Calculated properties

r2SCAN with HSE06 band edges gives the interface between TiOs and AlGaN₂(0001) (remark: this method failed its lab check) an electron barrier of 0.72 eV and a hole barrier of 3.46 eV. r2SCAN with HSE06 band edges predicts that the interface between Zr₂Pd and silicon(110) (remark: this method failed its lab check) has an electron barrier of 0.39 eV and a hole barrier of 0.72 eV. r2SCAN with HSE06 band edges predicts that the interface between C₄₉-TiSi₂ and SiGe(110) has an electron barrier of 0.58 eV and a hole barrier of 0.45 eV. r2SCAN+rVV10 with HSE06 band edges gives a zirconium silicon selenide (001) [P4/nmm]/Sr₄As₂O(001) [I4/mmm] stack (remark: this method failed a lab check: a barrier's change between two metals on one substrate) an electron barrier of 1.49 eV and a hole barrier of 0.26 eV. r2SCAN with HSE06 band edges predicts that the interface between tungsten and Ga₂AsP(110) (remark: this method failed a lab check: a barrier's change between two contacts on one III–V crystal; this method failed a lab check: a barrier's change between two nitrides or other such compounds on Si or Ge) has an electron barrier of 0.75 eV and a hole barrier of 1.06 eV. r2SCAN with hybrid band edges gives amorphous Nd₂Zn₂O₅ deposited on silicon (remark: a learned potential made the glass; this method failed its lab check; 4f levels left out) an electron barrier of 0.673 eV and a hole barrier of 2.53 eV. r2SCAN+rVV10 with HSE06 band edges gives P-3m1 PtSe2(0001) on F-43m ZnSe(110) (remark: this method failed a lab check: a barrier's change between two metals on one substrate) an electron barrier of 1.02 eV and a hole barrier of 1.32 eV. r2SCAN with HSE06 band edges predicts that the interface between ZrCr₂ and indium phosphide (001) (remark: this method failed its lab check) has an electron barrier of 0.22 eV and a hole barrier of 1.12 eV.